Calculated properties

When a Ga dopant on an Al site neighboring an Y dopant on an Al site in w-aluminium nitride (charge +1, spin 1/2, about C1 symmetry, nucleus: N with 2 Al at 1.91 to 1.95 Å, 1 Ga at 1.97 Å and 1 Y at 2.20 Å, with the most spin) is calculated with HSE06 hybrid DFT, the principal ¹⁴N hyperfine value (smallest in size) is -6.06 MHz, the principal ¹⁴N hyperfine value (middle in size) is -6.52 MHz, the principal ¹⁴N hyperfine value (largest in size) is 93.0 MHz and the core-polarization part of the isotropic ¹⁴N hyperfine coupling is -33.2 MHz.